Computed values

[RPBE on rescaled rev-vdW-DF2 geometries] I substituting for one Si atom at a depth of 6.1 Å in Si-terminated CoSi2(111) (remark: the same calculation in rev-vdW-DF2 missed its lab check on pure metals; the thin clean slab is slightly more stable with its upper planes slid): substitution energy (I taken from gaseous HI minus ½ H2, Si returned to solid Si) = 3.95 eV
[ωB97M-V/SMD//B3LYP-D4 with 12 explicit outer waters] aqueous equilibrium [SiO(OH)3]⁻ + HF ⇌ [SiF(OH)4]⁻ (remark: not checked against measurements, and ωB97M-V/SMD's mean absolute error on binding constants is 1.8 log units): log10 of the equilibrium constant at 25 °C = 3.7, standard Gibbs energy of reaction at 25 °C = -21.0 kJ/mol
[DFT-r2SCAN] amorphous-phase InGaZnO4, O atom (bonded to 2 In and 2 Zn; 3.87 Å from the defect) at an O vacancy holding one H (charge -1; as H on metal; the missing O was bonded to 1 In, 1 Ga and 1 Zn; nearest metals In at 1.9 Å, Ga at 2.1 Å, Zn at 2.1 Å, Ga at 2.8 Å and Ga at 3.2 Å) (remark: such values missed their lab check; a learned potential made the glass; it may ionize in a larger cell; metals trap two of the electrons, and in HSE06 such forms are almost never as stable as charge +1): quadrupole coupling C_Q of ¹⁷O = -1.86 MHz, field-gradient asymmetry η = 0.58
[r²SCAN+rVV10] SiO2(101) (α-cristobalite, 4.9 single silanols/nm²), band of the rock of NH2 bonded to Hf (one mode per cell) at the reacting site after the step O-HfCl3* + NH3 → O-HfCl2(NH2)* + HCl (earlier: HfCl4 binds at O-H and loses Cl as HCl), lateral cell size 1.6 nm² (remark: not checked against measurements; the product may have lower forms): infrared intensity (per cell, field normal to the surface) = 0.6 km/mol
[DFT-r2SCAN] Ni3Si (space group Pm-3m, cubic), vacant silicon site (remark: it's magnetic in only some functionals): relaxation volume (216-site supercell) = -3.0 Å³, distance from the vacant site to the nearest Ni atom = 2.44 Å
[transition-state theory on optB88-vdW//r²SCAN+rVV10] bare Cu(111), reaction [C5H4N]* + Hf(NEtMe)4 → NEtMe* + [C5H4N]Hf(NEtMe)3* (Hf(NEtMe)4 = tetrakis(ethylmethylamido)hafnium) at a full inhibitor layer of pyridine (bound by pyridine → C5H4N* + ½ H2; 4.7 per nm²), less one molecule per cell,, 1.48 nm² cell, gas at 10 Pa (remark: not checked against measurements; a surface atom is drawn up, over an unknown barrier; from a constrained structure, not a true saddle; the final products' energy is unknown; with estimated vibrations): log10 of the net rate per site in s⁻¹, ignoring competing reactions (150 °C) = -21.0, log10 of the net rate per site in s⁻¹, ignoring competing reactions (250 °C) = -17.8, log10 of the net rate per site in s⁻¹, ignoring competing reactions (350 °C) = -15.6
[DLPNO-CCSD(T)/CBS//B3LYP-D4 plus ωB97M-V/SMD solvation] H3PO4 attack on a SiF3-OSiH3 cluster representing SiO2 with Si–O bond rupture in aqueous medium, plus 3 explicit H2O, etchant conc. 1 M, proceeding associatively on a path other than the lowest found (remark: this method missed its lab check; rough, as a constrained structure stands in for a saddle): Gibbs energy barrier at 25 °C (largest rise from the reactants or any minimum reached first) = 58.6 kJ/mol
[PBEsol on r²SCAN geometries] W2N (space group I4_1/amd, tetragonal), tantalum substituting for tungsten (remark: not checked against measurements; the host's order may not be its lowest): solution energy (against bulk Ta and bulk W) = -1.43 eV
[ωB97X-D3(BJ)] gaseous AlCl(NMe2)2⁻, doublet, anion of: chlorobis(dimethylamido)aluminium: Hirshfeld charge on the Al atom = 0.18 e, Hirshfeld charge on the Cl atom = -0.38 e, Hirshfeld charge on each dimethylamido ligand = -0.40 e, Hirshfeld spin population on the Al atom = 0.72, Hirshfeld spin population on the Cl atom = 0.07, Hirshfeld spin population on each dimethylamido ligand = 0.10
[TASK] germanium substituting for indium together with added hydrogen near the amorphous HfO2/amorphous In2O3 interface, 3.1 angstroms inside the In2O3 (amorphous) from interface 1 (remark: one site in one model; the glass itself may hold the carrier; the same calculation in HSE06 missed its lab check): transition level above valence band of amorphous In2O3 (+4/+2) = 0.58 eV
[r²SCAN + Landauer transport] Σ11 (441)/(-2-25)[1-10] asymmetric tilt grain boundary in rock-salt TiN (remark: this method missed its lab check on pure metals' clean boundaries; may not be converged): specific resistance = 1.86 fΩ m², mean electron reflection probability (incident from the (441) grain) = 70.5 %, mean electron reflection probability (incident from the (-2-25) grain) = 70.0 %, Landauer conductance per area = 0.3770 ×10¹⁵ S/m²
[r²SCAN-D4//ωB97X-D3(BJ)] the gas-phase dissociative ionization e⁻ + Si2HCl5 → SiCl3⁺ + SiHCl2 + 2 e⁻, parent molecule: pentachlorodisilane (remark: not checked against measurements): thermochemical threshold energy at 0 K = 10.96 eV
[r²SCAN+rVV10] SiH2(NHtBu)2 adsorbed on Si(100)-(2×1), with one H on each dimer atom, associative (non-dissociative) adsorption at 0.42 nm⁻²: deformation energy of the surface = 0.01 eV, deformation energy of the adsorbate = 0.01 eV, interaction energy of the deformed adsorbate and surface = -0.52 eV, nonlocal dispersion term of the adsorption energy = -0.42 eV
[r²SCAN-D4/SMD//B3LYP-D4] attack by water, facilitated by aqueous H2PO4⁻, that cleaves the Si–N linkage of a Si(NHSiH3)2F-NHSiH3 cluster representing silicon nitride, associative attack at 1 molar etchant, with 3 more water molecules included explicitly (remark: this method missed its lab check): Gibbs energy of the reactant complex relative to the separated reactants (25 °C) = 23.6 kJ/mol, Gibbs energy of the first transition state relative to the separated reactants (Si-O forms, 25 °C) = 40.0 kJ/mol, Gibbs energy of the first intermediate relative to the separated reactants (adduct, 25 °C) = 28.8 kJ/mol, Gibbs energy of the second transition state relative to the separated reactants (H transfer, 25 °C) = 32.4 kJ/mol, Gibbs energy of the second intermediate relative to the separated reactants (adduct, 25 °C) = 30.4 kJ/mol, Gibbs energy of the third transition state relative to the separated reactants (H transfer, 25 °C) = 32.4 kJ/mol
[HSE06 on r²SCAN+rVV10 geometries] layered hexagonal GaN alloyed with Zn and Zr (4.17% and 4.17% of the cation sublattice, respectively), flat layers imposed, 0 GPa, Ga44Zn2Zr2N48 quasirandom supercell, single configuration (remark: not checked against measurements): energy relative to the wurtzite phase = 426.9 meV per formula unit
[transition-state theory on ωB97M(2)//PBE0-D3(BJ) with Lindemann falloff] gas-phase reaction Al(CH3)BrCl → AlCl + CH3Br (remark: the same calculation in ωB97M-V missed its lab check on main-group rates; the program warned about an electronic state): log10 of the rate constant in s⁻¹ (300 °C, in 100 Pa of N2) = -25.5
[HSE06 ΔSCF on r²SCAN geometries] amorphous ternary oxide containing gallium and zinc in a mole ratio of 1 to 2, metal atom (of those within 4 Å) whose 1s level changes most at interstitial H (charge +1) (remark: not checked against measurements; a learned potential made the glass; most sites include a lasting rearrangement of the glass): scatter (1σ) of the core-level Ga 2p binding-energy shift (over 5 sites where that is Ga) = 0.30 eV
[scalar-relativistic r²SCAN] isolated Br⁰–Tc⁰ atom pair, CM-frame energies, classical scattering off the repulsive wall of the lowest electronic state found (remark: not checked against measurements): momentum-transfer cross section (at 100 eV) = 4.63 Å², momentum-transfer cross section (at 300 eV) = 2.95 Å², momentum-transfer cross section (at 1000 eV) = 1.59 Å², momentum-transfer cross section (at 3000 eV) = 0.836 Å²
[rev-vdW-DF2//r²SCAN+rVV10] amorphous form of AlOF, reaction Al* + 3 F* + Zn(C2H5)2(g) → Al vacancy + AlF2(C2H5)(g) + ZnF(C2H5)(g) at a top Al atom (originally bonded to 4 F and 2 O), with surface reconstruction, 1.39 nm² surface cell (remark: r2SCAN+rVV10 missed its lab check on which materials etch; one site of one small amorphous model): overall reaction energy per atom removed = 5.16 eV
[PBEsol on rescaled r²SCAN geometries] ScAl3 (space group Pm-3m, cubic), free-standing [111] NW (diameter 0.46 nm), 7-atom Al5Sc2 repeat unit (remark: this method missed its lab check on elements' work functions; partly reconstructed from the ideal cut): work function = 3.56 eV
[ωB97M-V//ωB97X-D3(BJ)] gas-phase conversion of NbF5 to NbF4I via protonolysis by HI with release of HF (remark: this method missed its lab check on transition metals' reaction enthalpies): reaction enthalpy at 298 K = 49.9 kJ/mol, Gibbs energy of reaction at 100 °C and 1 bar = 47.8 kJ/mol, Gibbs energy of reaction at 200 °C and 1 bar = 47.5 kJ/mol, Gibbs energy of reaction at 300 °C and 1 bar = 47.1 kJ/mol, Gibbs energy of reaction at 400 °C and 1 bar = 46.7 kJ/mol
[PBE0-D3(BJ)//ωB97X-D3(BJ)] gas-phase ion-pair dissociation e⁻ + NiClBr → NiCl⁺ + Br⁻ + e⁻ (remark: not checked against measurements): thermochemical threshold energy at 0 K = 9.16 eV
[ωB97X-D3(BJ)] gaseous SiCl(OH)3⁺, doublet, cation of: chlorotrihydroxysilane: Hirshfeld charge on the Si atom = 0.66 e, Hirshfeld charge on the Cl atom = 0.26 e, least positive Hirshfeld charge on one hydroxo ligand = -0.02 e, most positive Hirshfeld charge on one hydroxo ligand = 0.12 e, Hirshfeld spin population on the Si atom = 0.01, Hirshfeld spin population on the Cl atom = 0.61
[DFT-HSE06] rutile SnO2 (space group P42/mnm), Ti on Sn's site, charge +1, spin 1/2, about C2v symmetry: net spin on all the O atoms = 1.04 electrons, net spin on all the Sn atoms = -0.02 electrons, net spin on all the Ti atoms = -0.02 electrons